At the EAM (force field) level, cubic MoCo2Al (Fm-3m) (remark: without LO-TO splitting) shows a highest phonon wavenumber at q = 0 (without LO–TO splitting) of 284 cm⁻¹.
According to DFT-PBEsol, tetragonal Y4Hf3 (I4/mmm) (remark: without LO-TO splitting) has a highest phonon wavenumber at q = 0 (without LO–TO splitting) of 123 cm⁻¹.
According to MACE-MPA-0 (machine-learned potential), tetragonal BeCdGe2As4 (I-4) (remark: without LO-TO splitting) has a highest phonon wavenumber at q = 0 (without LO–TO splitting) of 450 cm⁻¹.
At the MACE-MPA-0 (machine-learned potential) level, orthorhombic LaPd4Si (Cmmm) (remark: without LO-TO splitting) shows a highest phonon wavenumber at q = 0 (without LO–TO splitting) of 262 cm⁻¹.
According to SevenNet-l3i5 (machine-learned potential), cubic V2Pt6B (Fm-3m) (remark: without LO-TO splitting) has a highest phonon wavenumber at q = 0 (without LO–TO splitting) of 544 cm⁻¹.
According to SevenNet-l3i5 (machine-learned potential), cubic Zr2Pt6B (Fm-3m) (remark: without LO-TO splitting) has a highest phonon wavenumber at q = 0 (without LO–TO splitting) of 323 cm⁻¹.
At the PET-MAD-S 1.6+D3(BJ) (machine-learned potential) level, orthorhombic In3Al2N2As3 (Imm2) (remark: without LO-TO splitting) shows a highest phonon wavenumber at q = 0 (without LO–TO splitting) of 503 cm⁻¹.
According to PET-OMat-S (machine-learned potential), tetragonal Ti2Au2AlTl (P-4m2) (remark: without LO-TO splitting) has a highest phonon wavenumber at q = 0 (without LO–TO splitting) of 280 cm⁻¹.